Calculated properties

- amorphous Ga-Zn oxide (Ga:Zn = 2:1), Zn atom (neighbours O at 2.01, 2.02 and 2.26 Å; H at 1.66 Å; nearest metal Ga at 2.85 Å; 1.66 Å from the defect) at an O vacancy holding one H (charge 0; as H on metal; the missing O was bonded to 2 Ga and 2 Zn; nearest metals Zn at 1.9 Å, Ga at 2.0 Å, Zn at 2.4 Å, Ga at 2.4 Å and Zn at 3.4 Å): r2SCAN (remark: not checked against measurements; a learned potential made the glass; it may ionize in a larger cell; the isotropic part lacks core polarization; this form is never the stable one in HSE06) ⁶⁷Zn Fermi contact coupling constant 29.5 MHz, principal value of A(⁶⁷Zn) with the smallest magnitude 23.6 MHz, principal value of A(⁶⁷Zn) with the second-largest magnitude 25.3 MHz, zinc-67 principal hyperfine parameter A of largest magnitude 39.6 MHz
- amorphous In-Ga-Zn oxide (In:Ga:Zn = 1:1:4), Zn atom (neighbours O at 1.93, 1.95, 1.96 and 2.04 Å; nearest metal Zn at 2.82 Å; 4.26 Å from the defect) at an O vacancy (charge +1; the missing O was bonded to 4 Zn; nearest metals Zn at 1.8 Å, Zn at 2.1 Å, Zn at 3.1 Å, Zn at 3.2 Å and In at 3.4 Å): LAK on r²SCAN geometries (remark: not checked against measurements; a learned potential made the glass; it may ionize in a larger cell; the isotropic part lacks core polarization; this form is never the stable one in HSE06) ⁶⁷Zn Fermi contact coupling constant 7.2 MHz, principal value of A(⁶⁷Zn) with the smallest magnitude 6.6 MHz, principal value of A(⁶⁷Zn) with the second-largest magnitude 7.0 MHz, zinc-67 principal hyperfine parameter A of largest magnitude 7.9 MHz
- amorphous InZnO_x (In/Zn = 1/2), Zn atom (neighbours O at 1.92, 1.93 and 1.95 Å; nearest metal In at 2.86 Å; 1.81 Å from the defect) at an O vacancy with one H 2.4 Å away (charge 0; as H on metal; the missing O was bonded to 2 In and 1 Zn; the metals nearest to the vacant site are In at 1.8 Å, Zn at 1.8 Å, In at 2.4 Å, In at 3.1 Å and Zn at 3.7 Å): r2SCAN (remark: not checked against measurements; a learned potential made the glass; the isotropic part lacks core polarization; this form is never the stable one in HSE06) ⁶⁷Zn Fermi contact coupling constant 95.0 MHz, principal value of A(⁶⁷Zn) with the smallest magnitude 83.0 MHz, principal value of A(⁶⁷Zn) with the second-largest magnitude 88.0 MHz, zinc-67 principal hyperfine parameter A of largest magnitude 113 MHz
- InGaZnO4 (amorphous, quench rate = 270 K/ps), Zn atom (neighbours O at 1.80, 1.92 and 2.01 Å; nearest metal Ga at 3.08 Å; 2.19 Å from the defect) at an O vacancy with one H 3.7 Å away (charge 0; as H on metal; the missing O was bonded to 2 In and 1 Ga; the metals nearest to the vacant site are In at 2.0 Å, Zn at 2.2 Å, Zn at 2.6 Å, Zn at 2.7 Å and Ga at 2.9 Å): r2SCAN (remark: not checked against measurements; a learned potential made the glass; it may ionize in a larger cell; the isotropic part lacks core polarization) ⁶⁷Zn Fermi contact coupling constant -2.5 MHz, principal value of A(⁶⁷Zn) with the smallest magnitude 0.8 MHz, principal value of A(⁶⁷Zn) with the second-largest magnitude -3.1 MHz, zinc-67 principal hyperfine parameter A of largest magnitude -5.1 MHz
- amorphous InZnO_x (In/Zn = 1/5), Zn atom (neighbours O at 1.97, 1.97, 1.99 and 2.04 Å; nearest metal Zn at 2.93 Å; 4.66 Å from the defect) at an O vacancy with one H 2.1 Å away (charge 0; as H on metal; the missing O was bonded to 4 Zn; the metals nearest to the vacant site are Zn at 1.9 Å, Zn at 2.0 Å, Zn at 2.1 Å, Zn at 2.4 Å and Zn at 2.7 Å): LAK on r²SCAN geometries (remark: not checked against measurements; a learned potential made the glass; it may ionize in a larger cell; the isotropic part lacks core polarization; this form is never the stable one in HSE06) ⁶⁷Zn Fermi contact coupling constant 15.0 MHz, principal value of A(⁶⁷Zn) with the smallest magnitude 14.6 MHz, principal value of A(⁶⁷Zn) with the second-largest magnitude 14.7 MHz, zinc-67 principal hyperfine parameter A of largest magnitude 15.6 MHz
- amorphous In-Ga-Zn oxide (In:Ga:Zn = 2:1:3), Zn atom (neighbours O at 1.95 and 2.05 Å; nearest metal Zn at 2.89 Å; 1.87 Å from the defect) with the most spin in its sphere at an O vacancy holding one H (charge 0; as H on metal; the missing O was bonded to 1 In and 2 Zn; nearest metals Zn at 1.9 Å, In at 2.2 Å, Zn at 2.2 Å, In at 2.8 Å and Zn at 3.1 Å): r2SCAN (remark: not checked against measurements; a learned potential made the glass; it may ionize in a larger cell; the isotropic part lacks core polarization; this form is never the stable one in HSE06) ⁶⁷Zn Fermi contact coupling constant 765 MHz, principal value of A(⁶⁷Zn) with the smallest magnitude 756 MHz, principal value of A(⁶⁷Zn) with the second-largest magnitude 757 MHz, zinc-67 principal hyperfine parameter A of largest magnitude 782 MHz
- amorphous InZnO_x (In/Zn = 1/1), Zn atom (neighbours O at 1.93 and 1.95 Å; nearest metal Zn at 2.69 Å; 3.19 Å from the defect) with the most spin in its sphere at an O vacancy holding one H (charge 0; as H on metal; the missing O was bonded to 1 In and 2 Zn; nearest metals Zn at 1.8 Å, Zn at 1.9 Å, In at 2.7 Å, Zn at 3.2 Å and Zn at 3.7 Å): HSE06 on r²SCAN geometries (remark: not checked against measurements; a learned potential made the glass; the isotropic part lacks core polarization; this form is never the stable one in HSE06) ⁶⁷Zn Fermi contact coupling constant 660 MHz, principal value of A(⁶⁷Zn) with the smallest magnitude 648 MHz, principal value of A(⁶⁷Zn) with the second-largest magnitude 649 MHz, zinc-67 principal hyperfine parameter A of largest magnitude 682 MHz
- In-Ga-Zn oxide (amorphous, 1:1:2 metal atomic ratio), Zn atom (neighbours O at 1.95, 1.98, 2.04 and 2.10 Å; nearest metal Zn at 2.85 Å; 3.1 Å from the defect) at an O vacancy with one H 4.7 Å away (charge 0; as H on metal; the missing O was bonded to 1 In and 2 Zn; the metals nearest to the vacant site are In at 1.6 Å, Zn at 2.2 Å, Zn at 2.4 Å, Zn at 3.1 Å and Ga at 3.4 Å): r2SCAN (remark: not checked against measurements; a learned potential made the glass; it may ionize in a larger cell; the isotropic part lacks core polarization; this form is never the stable one in HSE06) ⁶⁷Zn Fermi contact coupling constant 6.3 MHz, principal value of A(⁶⁷Zn) with the smallest magnitude 6.1 MHz, principal value of A(⁶⁷Zn) with the second-largest magnitude 6.2 MHz, zinc-67 principal hyperfine parameter A of largest magnitude 6.6 MHz